Computed values

formula  case  method  mean length of its Si-O bonds to the surface (before the kick) [Å]  Bader charge on the kicked Si atom before the kick [e]  average QTAIM charge of the O atoms directly bonded to it before the impulse [e]
bare α-quartz SiO2(0001), closed by siloxane bridges  recoil ejection of Si from the surface, Si bonded to 4 O atoms of the slab and 0.63 Å lower than the highest atom, initial velocity along the outward normal, 1.44 nm² supercell, T = 0 K  r2SCAN meta-GGA  1.61  3.22  -1.61